Computed values

DFT-PBEsol predicts that iron at the copper position in stannite-type Cu2CdSnTe4 (1 in 8) (remark: doubtful: the moment doesn't fit the electron count, so bands are partly filled on this k-mesh) has a M_tot per cell of 3.304 μB and a max. atomic spin moment ms of 2.829 μB.
DFT-r2SCAN predicts that a neutral antimony vacancy defect (site 1 of 5) in Ga2Al4AsSb5 (C2, no. 5) (36-atom cell) (remark: doubtful: the moment doesn't fit the electron count, so bands are partly filled on this k-mesh) has a M_tot per cell of 0.833 μB and a max. atomic spin moment ms of 0.100 μB.
HSE12s predicts that rhenium at the copper position in chalcopyrite copper aluminum telluride (1 in 10) has a M_tot per cell of 2 μB and a max. atomic spin moment ms of 1.405 μB.
r2SCAN+D3(BJ) predicts that antimony at the silicon position in Ba2CuSi2O7 (P-421m, no. 113) (1 in 8) has a M_tot per cell of 3 μB and a max. atomic spin moment ms of 0.635 μB.